First-principles data

## amorphous As28Sb23Se25Te24
r2SCAN with HSE06's shift results
remark: a learned potential made the glass; this method failed a lab check: Tauc gap, between like materials
computed optical band gap (Tauc): 0.958 eV

## amorphous Ti0.23La0.06Te0.71O1.97
r2SCAN with HSE06's shift results
remark: a learned potential made the glass
computed optical band gap (Tauc): 3.695 eV
n(633 nm): 2.185

## amorphous Hf0.93La0.07O1.965
r2SCAN with HSE06's shift results
remark: a learned potential made the glass
computed optical band gap (Tauc): 5.428 eV
n(633 nm): 2.086

## amorphous Al0.61Ti0.39O1.695
r2SCAN with HSE06's shift results
remark: a learned potential made the glass
computed optical band gap (Tauc): 4.297 eV
n(633 nm): 1.991

## amorphous Zr37La34Al29 oxide
r2SCAN with HSE06's shift results
remark: a learned potential made the glass
computed optical band gap (Tauc): 5.363 eV
n(633 nm): 2.014

## amorphous Ge7S85Te8
r2SCAN with HSE06's shift results
remark: a learned potential made the glass; this method failed a lab check: Tauc gap, between like materials
computed optical band gap (Tauc): 1.981 eV

## amorphous Hf0.4Zr0.36Al0.24OxNy (N/(N+O) = 0.08)
r2SCAN with HSE06's shift results
remark: a learned potential made the glass
computed optical band gap (Tauc): 4.145 eV
n(633 nm): 2.108

## amorphous La0.3Zr0.29Al0.24Hf0.17O1.73
r2SCAN with HSE06's shift results
remark: a learned potential made the glass
computed optical band gap (Tauc): 5.409 eV
n(633 nm): 2.022

## amorphous Ge17Sb8Te75
r2SCAN with HSE06's shift results
remark: a learned potential made the glass; this method failed a lab check: Tauc gap, between like materials
computed optical band gap (Tauc): 0.639 eV

## amorphous Si27Ge18Te50Se5
r2SCAN with HSE06's shift results
remark: a learned potential made the glass; this method failed a lab check: Tauc gap, between like materials
computed optical band gap (Tauc): 0.919 eV

## amorphous Hf0.71Si0.29OxNy (N/(N+O) = 0.43)
r2SCAN with HSE06's shift results
remark: a learned potential made the glass
computed optical band gap (Tauc): 3.839 eV
n(633 nm): 2.230

## amorphous Al49Si32Hf19 oxynitride with 20% N
r2SCAN with HSE06's shift results
remark: a learned potential made the glass
computed optical band gap (Tauc): 4.873 eV
n(633 nm): 1.833

## amorphous Si0.59Al0.2Li0.12Y0.09O1.675
r2SCAN with HSE06's shift results
remark: a learned potential made the glass
computed optical band gap (Tauc): 6.683 eV
n(633 nm): 1.564

## amorphous Si0.68Ge0.22Al0.1O1.95
r2SCAN with HSE06's shift results
remark: a learned potential made the glass
computed optical band gap (Tauc): 5.418 eV
n(633 nm): 1.528

## amorphous Al73Si27 oxynitride with 47% N
r2SCAN with HSE06's shift results
remark: a learned potential made the glass
computed optical band gap (Tauc): 4.662 eV
n(633 nm): 1.866

## amorphous Sb22Ge20Se31Te27
r2SCAN with HSE06's shift results
remark: a learned potential made the glass; this method failed a lab check: Tauc gap, between like materials
computed optical band gap (Tauc): 0.797 eV

## amorphous Si46Al29Sr25 oxide
r2SCAN with HSE06's shift results
remark: a learned potential made the glass
computed optical band gap (Tauc): 6.292 eV
n(633 nm): 1.600

## amorphous In0.57Sn0.43O1.715
r2SCAN with HSE06's shift results
remark: a learned potential made the glass
computed optical band gap (Tauc): 2.084 eV
n(633 nm): 2.115

## amorphous Si45B30Ge25 oxide
r2SCAN with HSE06's shift results
remark: a learned potential made the glass
computed optical band gap (Tauc): 6.297 eV
n(633 nm): 1.488

## amorphous Al0.61Li0.2Sr0.19O1.205
r2SCAN with HSE06's shift results
remark: a learned potential made the glass
computed optical band gap (Tauc): 5.342 eV
n(633 nm): 1.662

## amorphous Si0.54Al0.28Zr0.18O1.86
r2SCAN with HSE06's shift results
remark: a learned potential made the glass
computed optical band gap (Tauc): 5.742 eV
n(633 nm): 1.627

## amorphous Zr0.61Sr0.39OxNy (N/(N+O) = 0.48)
r2SCAN with HSE06's shift results
remark: a learned potential made the glass
computed optical band gap (Tauc): 3.038 eV
n(633 nm): 2.304

## amorphous Si0.57Hf0.29Pb0.14O1.86
r2SCAN with HSE06's shift results
remark: a learned potential made the glass
computed optical band gap (Tauc): 5.070 eV
n(633 nm): 1.758

## amorphous Ge0.31Ti0.31Si0.19Te0.19O2
r2SCAN with HSE06's shift results
remark: a learned potential made the glass
computed optical band gap (Tauc): 4.234 eV
n(633 nm): 1.871